DFT results

monoclinic RbSeO2F in P21/m (+0.8% biaxial strain in the (001) plane) was studied in MACE-MPA-0 (machine-learned potential), where its energy relative to the unstrained cell equals 0.325 meV/atom and its mean in-plane stress, positive in tension equals 0.282 GPa.